Simulation summary

Nb1 O3 Sr1 (space group Pnma, No. 62) / PBEsol / density of electronic states g(E) within roughly 0.4 eV on either side of the Fermi level 0.258 states/eV per atom
L10 CuNi / PBE (remark: doubtful) / density of electronic states g(E) within roughly 0.4 eV on either side of the Fermi level 1.080 states/eV per atom
Mo3 Nb1 S8 (space group P-6m2, No. 187), neutral vacancy on the S sublattice (site 4 of 4), 36-atom cell / optB88-vdW / density of electronic states g(E) within roughly 0.4 eV on either side of the Fermi level 0.211 states/eV per atom
FeB-type HfSi / optB88-vdW / density of electronic states g(E) within roughly 0.4 eV on either side of the Fermi level 0.283 states/eV per atom
C16 Zr2Fe / PBEsol / density of electronic states g(E) within roughly 0.4 eV on either side of the Fermi level 1.097 states/eV per atom
Mo1 Re3 S4 Te4 (space group R3m, No. 160), neutral Mo-on-Te antisite defect (next to 3 Re), 24-atom cell / PBE / density of electronic states g(E) within roughly 0.4 eV on either side of the Fermi level 0.299 states/eV per atom
Al6 Nb1 Ti1 (space group C2/m, No. 12) / r2SCAN+rVV10 / density of electronic states g(E) within roughly 0.4 eV on either side of the Fermi level 0.301 states/eV per atom
C1 Ge1 (space group Imm2, No. 44), neutral vacancy on the Ge sublattice (site 2 of 3), 30-atom cell / GFN1-xTB (tight binding) / density of electronic states g(E) within roughly 0.4 eV on either side of the Fermi level 0.151 states/eV per atom
SiGe5C2 (space group P-42m) / PBEsol / density of electronic states g(E) within roughly 0.4 eV on either side of the Fermi level 0.114 states/eV per atom / ΔH_mix relative to Si3Ge5 (P-43m) and Ge5C3 (P-43m) 114.7 meV per atom
Si2CGe (space group Pmm2), O substituting for C, 1 in 8 / GFN1-xTB (tight binding) / density of electronic states g(E) within roughly 0.4 eV on either side of the Fermi level 0.154 states/eV per atom
Mn1 Rh1 S4 (space group P21/c, No. 14) / vdW-DF-C09 (remark: doubtful) / density of electronic states g(E) within roughly 0.4 eV on either side of the Fermi level 0.170 states/eV per atom
dyscrasite (Ag3Sb) (space group Pmm2, No. 25) / r2SCAN / density of electronic states g(E) within roughly 0.4 eV on either side of the Fermi level 0.290 states/eV per atom
C5 Nb1 Ta2 Ti2 (space group C2/m, No. 12) / PBE / density of electronic states g(E) within roughly 0.4 eV on either side of the Fermi level 0.320 states/eV per atom
pentlandite-type FeCo8S8 / r2SCAN / density of electronic states g(E) within roughly 0.4 eV on either side of the Fermi level 0.413 states/eV per atom
LaZn3Pb2 (space group P6/mmm) / r2SCAN (remark: doubtful) / density of electronic states g(E) within roughly 0.4 eV on either side of the Fermi level 0.481 states/eV per atom
Ba1 O6 Ru2 Sr1 (space group Amm2, No. 38), neutral O self-interstitial, 30-atom cell / PBEsol / density of electronic states g(E) within roughly 0.4 eV on either side of the Fermi level 0.560 states/eV per atom